Q: What does r2SCAN meta-GGA give for the (110) CoNi5Cu4 surface (P4/mmm, tetragonal) (5.2 Å film)?
A: The N(E) within ~0.2 eV of E_F is 0.964 states/eV per atom and the largest on-site spin moment is 2.128 μB.

Q: What does r2SCAN meta-GGA give for the (010) La5AuSn2 surface (Pbam, orthorhombic) (12.8 Å film)?
A: The N(E) within ~0.2 eV of E_F is 0.696 states/eV per atom.

Q: What does r2SCAN meta-GGA give for the (100) Sc5SnBi4 surface (I4/m, tetragonal) (9.4 Å film)?
A: The N(E) within ~0.2 eV of E_F is 0.448 states/eV per atom.

Q: What does r2SCAN+rVV10+SOC give for the (100) Y3PSb2 surface (I4/mmm, tetragonal) (6.3 Å film) (remark: doubtful: the average over energy may be far from the value at the Fermi level itself, and can even change the other way)?
A: The N(E) within ~0.2 eV of E_F is 0.406 states/eV per atom.